DFT results

formula  space group  system  method  remark  defect formation energy [eV]
MgCd4S5  I-4m2  neutral S vacancy (site 2 of 3), 30-atom simulation cell, with respect to the elemental phases  DFT (PBEsol)  -  2.76
RbKAgP  Amm2  neutral Ag-on-Rb antisite, 32-atom simulation cell, with respect to the elemental phases  hybrid DFT (HSE06)  doubtful: it includes the strain energy of another functional's geometry  1.11